First-principles data

According to ωB97X-D3(BJ), the transition structure for formation of WO(CH3)Cl3 and In(CH3)2Cl via gas-phase ligand exchange of WOCl4 with In(CH3)3 (singlet path, step 2 of 2) has an imaginary frequency magnitude of 55 cm^-1 and a Hirshfeld charge of the first reactant fragment of -0.18 e.
At the RPBE//r²SCAN+rVV10 level, the reaction SH* → S* + H* (decomposition of an adsorbed fragment; the group's H moves to a surface Ge atom that is bonded to its site, and its S atom bonds to a surface Ge atom that is two bonds from its site) at neighbouring atoms of two dimers in one row (Ge-SH and Ge-H) on otherwise clean Ge(001)-2×1 (2.56 nm² cell) (remark: not checked against measurements; a state with two lone dangling bonds may have a lower, spin-polarized form) shows a reaction energy of 0.38 eV.
At the r²SCAN on HSE06 geometries level, La on Hf's site next to interstitial H in HfO2 [Pca21] (charge -1, spin 1/2, about C1 symmetry, nucleus: Hf with 7 O at 2.00 to 2.29 Å and 1 H at 2.21 Å, 2.21 Å from the atom with the most spin) (remark: this charge is never the stable one; the electron may be partly the host's own) shows a Voronoi spin population of the atom of 0.044 electrons.
According to rev-vdW-DF2, Zn(C2H5)2 on W(110) (remark: this method missed its lab check; some starts fell apart, so it may be short-lived) has a surface binding energy of the adsorbate, Eb (negative if bound) of -1.81 eV and a formation energy (reference species: Zn(s), CH4(g), H2(g)) of 1.93 eV.
At the r²SCAN+rVV10//rev-vdW-DF2 level, the reaction Al(C2H5)2(dmap)* → Al(C2H5)2* + dmap* on Al-terminated Ni2Al3(10-11) (dmap: 1-dimethylamino-2-propoxide) (remark: this method puts whole depositions too far uphill) shows a reaction energy for separately adsorbed reactants and products of -0.23 eV.
According to r²SCAN on HSE06 geometries, a Mn_Zr center in monoclinic zirconium dioxide [#14] (charge 0, spin 3/2, about C1 symmetry, nucleus: O with 1 Mn at 1.93 Å and 2 Zr at 2.18 to 2.21 Å, 1.93 Å from the atom with the most spin) (remark: in a test radical the isotropic part was over 25% off the all-electron value) has an isotropic ¹⁷O HFCC of -0.53 MHz and an electron–nuclear dipolar coupling constant T for ¹⁷O (A∥ = A_iso + 2T) of 4.10 MHz.
According to r²SCAN molecular dynamics, one impact of a neutral 35 eV Ar atom on amorphous SiO2 with 1.4 free OH per nm² (incident along the normal, on a line that passes 0.34 Å from O 0.6 Å below the top and 1.46 Å from Si 1.2 Å below the top, slab at 0 K, depths below the host's highest atom, negative above it) (remark: the total energy wasn't well conserved; one trajectory, not a mean; a learned potential made the glass) has a kinetic energy of the substrate at t = 38.3 fs of 15.05 eV, a kinetic energy of the substrate at t = 51.6 fs of 10.07 eV, a kinetic energy of the substrate at t = 92.1 fs of 11.42 eV, a kinetic energy of the substrate at t = 135.4 fs of 13.14 eV, a kinetic energy of the substrate at t = 216.9 fs of 12.71 eV and a kinetic energy of the substrate at t = 325.6 fs of 10.26 eV.
According to r²SCAN + T-matrix and Boltzmann transport, a Fe_i center in beta-silicon nitride [#176] (charge +2, 4 unpaired electrons, no free-carrier scattering, averaged over directions) (remark: this method missed its lab check on dopants that give free carriers; the defect's scattering is probably a little low; leaves out scattering by the defect's spin or reorientation; this method makes the pure crystal's conductivity far too high; rough, as an atom is too loosely held to be harmonic) has a phonon thermal conductivity at room temperature and a defect density of 1 × 10¹⁷ cm⁻³ of 205 W m⁻¹ K⁻¹, a phononic thermal conductivity at room temperature with 1 × 10¹⁸ defects per cubic centimeter of 203 W m⁻¹ K⁻¹, a κL at room temperature with 1 × 10¹⁹ defects/cm³ of 190 W m⁻¹ K⁻¹, a lattice contribution to the thermal conductivity at room temperature with 1 × 10²⁰ defects per cm³ of 134 W m⁻¹ K⁻¹ and a lattice part of the thermal conductivity at room temperature with 1 × 10²¹ defects per cm³ of 49.4 W m⁻¹ K⁻¹.
At the HSE06 at r²SCAN's lattice level, a S_O center in c-indium(III) oxide (charge +2, C1 symmetry, local vibrational mode: the only one, mainly a stretch of O-S) (remark: its lab check passed, but had no case like this) shows a harmonic frequency ω of 805 cm^-1.
According to transition-state theory on r²SCAN+rVV10, the reaction Al-O + CH3OH → Al-OCH3 + H-O of one molecule with one Al-O bond in LaAlO3 with an amorphous structure (at one 1.72 Å bond picked for a low transition state, with the attacked Al bonded to 4 O, and the leaving O to 1 Al and 2 La at angles of 103° and 143° to the bond) (remark: not checked against measurements; a learned potential made the glass; other bonds change too; may be several orders of magnitude too high; the search is unsure in glasses with a metal; includes the molecule's move from another atom, where it may react more easily; rough, as the saddle's unstable mode wasn't resolved; the attacked bond doesn't fully break; a higher saddle may lie on the way; no tunnelling or back reaction) has a log10 of the reaction rate constant k in s⁻¹ at 25 °C, starting from the molecular precursor state beside the bond of 4.5.
According to rev-vdW-DF2, the dissociation of adsorbed SiFI into adsorbed SiI and F on the Si/Ti-terminated Ti5Si3(0001) surface (remark: not checked against measurements; the program warned about an electronic state) has a reaction energy for separately adsorbed reactants and products of -0.76 eV.
At the r²SCAN with semicore states level, an O atom (bonded to 1 In, 1 Ga and 1 Zn at 1.82 to 2.10 Å) in a-In–Ga–Zn–O with cation ratio In:Ga:Zn = 1:1:4 (defect-free, quenched sample 6) (remark: such values missed their lab check; a learned potential made the glass) shows a nuclear quadrupole coupling constant C_Q of ¹⁷O of 5.64 MHz.
According to DFT-HSE06, the Al_Hf-Ta_Hf complex in HZO (HfZrO4) [#7] (polar orthorhombic phase, Hf and Zr in alternate (001) planes, charge +1, spin 1/2, about C1 symmetry, nucleus: Hf with 7 O at 2.05 to 2.27 Å, 3.72 Å from the atom with the most spin) (remark: the isotropic part lacks core polarization) has an isotropic component of the ¹⁷⁷Hf hyperfine tensor of -5.15 MHz and a dipolar ¹⁷⁷Hf hyperfine coupling constant T (A∥ = a_iso + 2T) of 0.18 MHz.
At the HSE06 on r²SCAN geometries level, Ge on Ga's site at the Ga core of the 90° Shockley partial in GaAs [F-43m] (Burgers vector 1/6⟨112⟩, line along ⟨110⟩, glide plane (111), core structure: glide set, with the double-period reconstruction, one defect per 16.0 Å of line) (remark: the same calculation in r2SCAN missed its lab check in Si; includes the potential of a charged line, which depends on the cell) shows a defect–dislocation binding energy for q = +1, positive for attraction of 0.85 eV.
At the RPBE at r²SCAN's lattice level, the Mn_Ga-Si_Ga complex in gallium(III) nitride (GaN) (charge +1, Cs symmetry) shows an average Si–N bond length over 4 bonds to the defect Si of 1.776 Å.
According to LAK on r²SCAN geometries, an O atom (bonded to 3 In and 1 Zn at 1.99 to 2.23 Å) in a-In–Ga–Zn–O with cation ratio In:Ga:Zn = 4:1:1 (defect-free, quenched sample 6) (remark: such values missed their lab check; a learned potential made the glass) has a nuclear quadrupole coupling constant C_Q of ¹⁷O of -2.07 MHz.
According to DFT-r2SCAN, the S_C-S_C complex in 4H-silicon carbide (4H polytype, charge 0, Cs symmetry) has an average S–Si bond length over 3 bonds to the defect S of 2.159 Å and a net spin magnetic moment of 0 μB.
According to rev-vdW-DF2, the SiBr2CH3 adsorbate on a Mo/Si-terminated (110) slab of tetragonal MoSi2 has a d(Si_ads–Mo_surf), shortest of 2.48 Å, a d_min(Si_ads-Si_surf) of 2.78 Å, a d(Br_ads–Mo_surf), shortest of 2.75 Å, a C–H bond distance in the adsorbate of 1.10 Å, a C–Si bond distance in the adsorbate of 1.89 Å and a maximum Si–Br bond distance in the adsorbate of 2.58 Å.
According to PBEsol + Landauer transport, the Cu-doped Σ9 (221)[1-10] symmetric tilt grain boundary in bcc Mo (substituting for Mo, 3.36 solute atoms per nm²) (remark: the same calculation in r2SCAN missed its lab check on pure metals' clean boundaries; may not be converged) has a RA_doped − RA_clean of 0.093 fΩ m², a specific resistance of 0.939 fΩ m², an average reflection probability R of 53.7 % and a Landauer–Büttiker conductance per unit area of 0.5723 ×10¹⁵ S/m².
According to CCSD(T)//ωB97X-D3(BJ), the gas-phase dissociative ionization e⁻ + Zr(MeCp)Me → Zr(MeCp)⁺ + CH3 + 2 e⁻ (remark: not checked against measurements) has a thermochemical threshold at 0 K of 8.50 eV.
At the r²SCAN with half a core hole level, an O atom (neighbours Ga at 1.83 Å (which has 4 O), Ga at 1.83 Å (4 O), Zn at 1.92 Å (4 O)) in a-In–Ga–Zn–O with cation ratio In:Ga:Zn = 1:3:2 (defect-free, quenched sample 8, 1 eV broadening, energy scale calibrated to ZnO's measured peak) (remark: such values missed their lab check; a learned potential made the glass) shows a X-ray absorption onset E_onset at the O K edge (0.25 Mb criterion) of 533.12 eV, an O K-edge XAS centroid (528–548 eV) of 539.20 eV, an O K-edge XANES peak energy (peak 1 of 2) of 537.6 eV and an E_peak (O K-edge XAS, 2nd of 2 peaks) of 544.9 eV.
At the DFT-r2SCAN level, the V_O-H_i complex in zircon (ZrSiO4) (charge +1) (remark: the H fills the vacancy) shows an O Bader charge (mean of 4 atoms, 2.8 Å from defect centre) of -1.48 e, an O Bader charge (mean of 2 atoms, 3.1 Å from defect centre) of -1.48 e, a net Bader charge of one silicon atom located 3.2 Å from the centre of the defect of 3.18 e, a net Bader charge of one oxygen atom located 3.3 Å from the centre of the defect of -1.48 e, a net Bader charge of one silicon atom located 4.0 Å from the centre of the defect of 3.18 e and a net Bader charge of one oxygen atom located 4.2 Å from the centre of the defect of -1.46 e.
At the DD-RSH-CAM level, an O_i center in Ga3AlP4 [#215] (an ordered alloy) (remark: a charge may not be stable; a lower state may be missing; this method missed its lab check) shows a (0/-2) defect level above the top of the valence band of 2.17 eV and a (0/-2) defect level below the bottom of the conduction band of 0.21 eV.
According to transition-state theory on RPBE//r²SCAN+rVV10, the reaction As(CH3)3(g) → As(CH3)2* + CH3* (dissociative adsorption; As(CH3)2 goes to the P atom and CH3 to the In atom) at the two atoms of one dimer (bare In and bare P) on clean InP(001) (2×4) surface reconstructed with mixed dimers (2.77 nm² cell) (remark: r2SCAN+rVV10 missed its lab check on barriers) has a base-10 logarithm of the forward reaction rate (s⁻¹ per vacant site) for the gaseous reactant at 1 Torr and 400 °C of -11.8, a base-10 logarithm of the forward reaction rate (s⁻¹ per vacant site) for the gaseous reactant at 1 Torr and 550 °C of -9.2, a base-10 logarithm of the forward reaction rate (s⁻¹ per vacant site) for the gaseous reactant at 1 Torr and 700 °C of -7.4, a log10(k/s⁻¹) from the adsorbed state at 400 °C of -2.8, a log10(k/s⁻¹) from the adsorbed state at 550 °C of 0.0 and a log10(k/s⁻¹) from the adsorbed state at 700 °C of 2.0.
According to PBEsol on rescaled r²SCAN geometries, a freestanding (0001) thin film (t = 1.11 nm) of molybdenum phosphide (MoP) [#187] (7 atomic layers, both faces Mo-terminated, with 5.5 Cl atoms/nm² adsorbed in an ordered layer on the top face) (remark: not checked against measurements; the adsorbed atoms are so close that they probably repel and overlap) has a chlorine adsorption energy ΔE_ads per adatom (referenced to ½ Cl2, negative if favorable, without zero-point correction) of -3.26 eV.
At the DFT-r2SCAN level, V_O with added S near the a-HfO2/a-In2O3 interface (2.4 Å into the amorphous In2O3 from interface 1) (remark: one site in one model; one charge is only metastable; the glass itself may hold the carrier; the passivant doesn't stay bonded at the defect; a nearby site is lower; a lower state of another sort isn't counted; includes a wider rearrangement of the stack; the same calculation in HSE06 missed its lab check) shows a defect level (+6/+5) above EV of a-In2O3 of 1.70 eV and a defect level (+6/+4) above EV of a-In2O3 of 1.16 eV.
According to DFT-r2SCAN, H_i at the threading screw dislocation (b = c) in zinc(II) oxide (ZnO) [#186] (Burgers vector [0001], line along [0001], lowest core structure found, one defect per 10.4 Å of line) (remark: this method missed its lab check in Si) has an Eb to the dislocation (Eb > 0 attractive), EF − E_VBM = 0.1 eV of 1.58 eV and an Eb to the dislocation (Eb > 0 attractive), EF − E_VBM = 1.17 eV of 1.58 eV.
According to DFT-PBEsol, barium fluoride (BaF2) [#225] (fluorite-type structure, in tension along [111], other stresses relaxed) (remark: not checked against measurements) has an engineering tensile strain at peak stress of 15 %.
According to DFT-HSE06, a Hf_In center in InAl3As4 [#215] (an ordered alloy) (remark: this method missed its lab check on levels) has a zero-phonon energy for hole capture at a centre of charge 0 of 1.68 eV, a Franck–Condon relaxation energy on hole trapping by the 0 charge state of 0.12 eV, a peak photon energy emitted if hole capture by the 0 charge state is radiative of 1.56 eV and a free-to-bound emission linewidth at room temperature (hole capture in charge state 0) of 0.18 eV.
According to LC-ωPBE, a threefold-coordinated Ga atom with one dangling bond and three N neighbours, near the interface between SiO2 and the polar faces of Al0.25Ga0.75N (0.6 Å into the Al0.25Ga0.75N from interface 1, the metal face, (0001), of Al0.25Ga0.75N against SiO2, total charge 0, reaction: among the atoms of Ga• + NH3, a step that breaks Ga-N and N-H and forms Al-N and Ga-H) (remark: one path at one site in one model; the molecule starts bonded to another atom; an end point may not be fully relaxed; the path dips below its start; not checked against measurements) has an EFS − EIS of 0.87 eV.
According to TASK on r²SCAN geometries, heavily doped InGaZnO4 (R3m) in which 1.4×10²¹ phosphorus atoms per cm³ replace 11.1% of the zinc atoms (crystal with Ga and Zn in separate layers, periodic array of neutral dopants, at the undoped r2SCAN lattice, site symmetry m, no spin-orbit coupling) (remark: not checked against measurements; the host is distorted throughout the cell; another form is close in energy, and other methods may prefer it) has an electron Fermi energy (EF − Ec) from the unperturbed host band structure at the same carrier concentration of 1.249 eV and an electronic density of states at EF from the undoped band structure, rigidly filled with the same number of conduction electrons of 2.1e+21 per eV per cm³.
According to ωB97M-V/SMD//B3LYP-D4, water-induced Si–O bond rupture facilitated by aqueous NH3 in the organosilicate low-k model compound Si(OSiH3)(CH3)2-OSiH3 (3 further explicit waters, etchant at 1 mol/L, associative path) (remark: this method missed its lab check; the change with temperature is unreliable) has a ΔG‡ at 80 °C (maximum rise in G from the reactants or any prior minimum) of 99.7 kJ mol⁻¹ and a per-bond log10 TST rate (rate in s⁻¹) for 1 M etchant at T = 80 °C of -1.9.